DFT results

formula  space group  case  functional  remark  result
ScAl4N5  Cm  C substituting for N (site 4 of 5), 1 in 15  r2SCAN meta-GGA  -  lattice parameter a 10.44 angstrom; b 3.172 angstrom; unit cell dimension c 7.813 angstrom; average distance from the dopant site to its 4 nearest neighbors 2.030 angstrom; relative change in volume per atom 1.070 %
Ga5N2PAs2(11-20) surface  R3m  3.6 Å film  HSEsol  -  E_vac − E_VBM 6.1 eV
Fe2Co intermetallic  P-6m2  -  EAM (force field)  -  atomic volume 11 Å3/atom
barium gold germanide Ba2Au5Ge3  P-4m2  neutral interstitial Ar, 30-atom cell  DFT (PBEsol)  -  electronic density of states near the Fermi level (within about 0.4 eV) 0.351 states/eV per atom
Ge2Bi2Se5  P-3m1  sheet, 1 layer  MS0  doubtful: it includes the strain energy of another functional's geometry  enthalpy of formation -0.2 eV/atom
ordered Hf0.6Zr0.4S1.2Se0.8  P3m1  substitutional Sc on the Zr site (next to 6 S), 1 in 6  MACE-MPA-0+D3(BJ) (machine-learned potential)  -  substitution energy 0.2 eV
Ba2LaAu  P4mm  -  PET-MAD-S 1.6 (machine-learned potential)  -  incompressibility 19 GPa
Y6AsPSb4  Cmmm  -  HSE06 hybrid DFT  -  calculated E_gap 0.0 eV
Mn3Fe4 intermetallic  I4/mmm  -  PET-OMat-S (machine-learned potential)  -  atomic volume 11 Å3/atom
MgTiIrRh intermetallic  F-43m  neutral antisite Mg on the Ir sublattice, 32-atom cell  TM  -  electronic density of states near the Fermi level (within about 0.4 eV) 0.299 states/eV per atom
titanium palladium nitride Ti2PdN  R-3m  neutral vacant N site, 28-atom cell, from the pure elements  DFT (PBEsol)  -  defect formation energy 4.6 eV
ordered Cd0.5Hg0.5S(11-20) surface  R3m  4.1 Å film  DFT (PBEsol)  -  calculated smallest valence-to-conduction band gap at the same k-point 1.617 eV
Ba3Au4  Immm  -  DFT (PBEsol)  without LO-TO splitting  maximum zone-center phonon frequency (no LO-TO splitting) 118 cm^-1
beryllium mercury sulfide Be3HgS4  P-43m  -  SCAN0  -  calculated E_gap 4.4 eV
Mg3S2Te  Cm  -  HSE06 hybrid DFT  -  atomic volume 26 Å3/atom
ScNiSn  F-43m  -  DFT (PBEsol)  without LO-TO splitting  maximum zone-center phonon frequency (no LO-TO splitting) 228 cm^-1